Simulation summary

r²SCAN predicts that Sn₄PdIr₃Mg₂ (space group P-4m2) has a real part ε1 of the complex permittivity for 633 nm light of -4.9 and an imaginary part of the dielectric constant at a wavelength of 633 nm of 23.

r2SCAN+rVV10 gives Li₃Fr₂Br₅ (space group C2/m) a Bader volume averaged over Fr sites of 42.4 Å3, a Bader volume averaged over Li sites of 3.9 Å3 and a Bader volume averaged over Br sites of 43.2 Å3.

r2SCAN+rVV10 gives K2OsBr6 (space group I4/mmm) a shortest Os–Br distance of 2.45 Å and a shortest K–Br distance of 3.57 Å.

HSE predicts that NASICON-type AgZr₂P₃O₁₂ has a calculated smallest valence-to-conduction band separation at the same k-point of 5.81 eV and a bandgap calculated with spin–orbit coupling (SOC) of 5.74 eV.